gallium(III) nitride, (Zn_Ga + Ca_Ga) complex, charge -1, spin 1/2, about Cs symmetry, nucleus: Ga with 4 N at 1.91 to 1.96 Å, 3.42 Å from the atom with the most spin, mean of 2 alike by hybrid DFT (HSE06) (remark: the isotropic part lacks core polarization) → principal value of A(⁶⁹Ga) closest to zero -5.97 MHz, intermediate-magnitude principal value of the ⁶⁹Ga hyperfine tensor -7.07 MHz, ⁶⁹Ga A-tensor eigenvalue of largest magnitude -7.37 MHz
monoclinic gallia, Li_Ga defect, charge -1, spin 1/2, on the Ga site with 4 O at a mean 1.84 Å, about Cs symmetry, nucleus: Ga with 4 O at 1.78 to 1.88 Å, 3.48 Å from the atom with the most spin, mean of 2 alike by hybrid DFT (HSE06) (remark: the isotropic part lacks core polarization) → principal value of A(⁶⁹Ga) closest to zero -2.29 MHz, intermediate-magnitude principal value of the ⁶⁹Ga hyperfine tensor -3.33 MHz, ⁶⁹Ga A-tensor eigenvalue of largest magnitude -3.51 MHz